DFT results

When Er2CoAl4Ge2 [I4/mmm] is calculated with DFT (r2SCAN) (remark: 4f moments left out), the total magnetic moment per atom is 0.00 μB per atom.